{"compound": "rhombohedral Sc3MoO6", "space_group": "R-3, No. 148", "method": "r²SCAN+U, with HSE06's ε∞", "highest Γ-point phonon frequency including LO–TO splitting [cm^-1]": 724}